compound; system; method; remark; ΔE_sub of B relative to the most stable B state there [eV]; energy of B in the interstitial position above its ground-state configuration there [eV]
B diffusion along the coherent interface of Rh(111) with Ru(0001); matched at 1:1 surface cells, rotated by 0°, Ru strained by -0.6% and -0.6%; RPBE; "the same calculation in r2SCAN missed its lab check; an idealized interface"; 1.31; 0.00
migration of B atoms through the bulk rhodium lattice; -; RPBE+D4; the same calculation in r2SCAN missed its lab check; 1.76; 0.00